[r2SCAN+rVV10] HfO₂, o-phase, Pbca, antipolar, -3% biaxial strain relative to the polar phase's (111) plane, lowest-energy orientation for this phase: effective coordination number of Hf = 6.8, mean bond length of Hf = 2.111 Å, effective coordination number of O = 3.4, mean bond length of O = 2.110 Å